Simulation summary

Crystal	Symmetry	Functional	Remark	Result
PtBa	R-3m, no. 166	DFT (PBEsol)	doubtful	lowest optical phonon at the zone centre (negative if imaginary) 56.68 cm⁻¹; resistivity from phonons at 300 K (in the basal plane) 67.77 μΩ cm; resistivity from phonons at 300 K (along c) 31.82 μΩ cm; electron-phonon coupling constant λ 0.268; electrons' mean free path at 300 K 12.05 nm
AgScS2	P-4m2	DFT (PBEsol)	-	lowest optical phonon at the zone centre (negative if imaginary) 39.02 cm⁻¹; mean electronic relative permittivity 7.016; long-wavelength refractive index (mean over directions) 2.649; birefringence (extraordinary less ordinary index) 0.003